First-principles data

| formula | symmetry | system | functional | remark | result |
|---|---|---|---|---|---|
| Fe5Zr | No. 216 | - | MACE-MPA-0 (machine-learned potential) | - | G_VRH 67.31 GPa; E_VRH 177.4 GPa; c11 238.5 GPa; c12 124.5 GPa; c44 75.22 GPa; highest phonon frequency at q = 0 for the cell used in the calculation 296.8 cm^-1 |
| Ca4TeSeF4 | No. 65 | - | PET-MAD-S 1.6+D3(BJ) (machine-learned potential) | - | incompressibility 62 GPa |
| SnCoF6 | No. 148 | - | hybrid DFT (HSE06) | - | calculated bandgap energy 4.1 eV |
| Ru2LaSiAs | No. 107 | under biaxial strain of +1% in the (001) plane | optB88-vdW | - | V/N 19 A^3/atom |
| MgZn4Se3Te2 | R3m | +2% biaxial strain in the (0001) plane | hybrid DFT (HSE06) | - | V/N 27 A^3/atom |
| In6BiSb2Te2Se | C2/m | - | DFT (r2SCAN) | - | density ρ 7.129 g cm⁻³; average nearest-neighbor distance ⟨dNN⟩ 2.990 Å; lattice constant a 13.56 Å; cell length b 6.152 Å; c 8.664 Å; β angle of the conventional unit cell 108.0 ° |
| CdHg4Se2Te3 | I-4m2 | - | N12 | - | V/N 33 A^3/atom |
| MgRbH2Cl | No. 123 | - | DFT (r2SCAN) | - | V/N 19 A^3/atom |
| ZnMgO2 | No. 166 | +1.6% uniaxial strain parallel to [0001] | DFT (LDA) | - | energy relative to the unstrained structure 2.214 meV atom⁻¹; uniaxial stress σ (positive in tension) 4.840 GPa |
| Sr3STe2 | No. 164 | - | DFT-PBEsol | - | mh* (harmonic average over directions) 0.376 m0 |
| Ru7Nb | No. 187 | - | r²SCAN+D3(BJ) | - | V/N 14 A^3/atom |
| Cu2RbCs3P2 | No. 6 | under biaxial strain of -3.6% in the (100) plane | DFT (r2SCAN) | doubtful | low-frequency dielectric constant 12 |
| Pd3CaGe | No. 99 | - | DFT-PBEsol | without LO-TO splitting | highest phonon wavenumber at q = 0 (without LO–TO splitting) 284 cm^-1 |
| InGaSe2Te | Cm | -0.75% biaxial strain in the (001) plane | HSE06+D3(BJ) | doubtful: the run may have ended in a false, metastable or unconverged electronic or spin state | calculated direct band gap 0.235 eV |
| In2Zr4BC | No. 164 | - | DFT (r2SCAN) | - | phonon-limited basal-plane resistivity at 300 K 20.59 μΩ cm; phonon contribution to the c-axis resistivity at 300 K 241.9 μΩ cm; electron-phonon interaction constant lambda 0.454; electronic MFP λe (T = 300 K) 5.850 nm |
| TiGeO4 | I-4m2 | - | DFT (r2SCAN) | without LO-TO splitting | highest phonon wavenumber at q = 0 (without LO–TO splitting) 765 cm^-1 |